Simulation summary

According to HSE06, AlN₂Sc in No. 33 has a computed minimum direct band gap of 4.26 eV.
According to HSE06, CsF₄Y in No. 63 has a computed minimum direct band gap of 8.38 eV.
At the r2SCANh level, CuO₆V₂ in No. 2 shows a computed minimum direct band gap of 3.08 eV, a theoretical density of 3.93 g/cc and a signed distance to the hull of all other phases (positive above) of -4 meV per atom.
According to HSE06, CsSe₃TmZn in No. 63 (remark: 4f levels left out) has a computed minimum direct band gap of 3.16 eV and a computed band gap in the presence of spin-orbit coupling of 2.96 eV.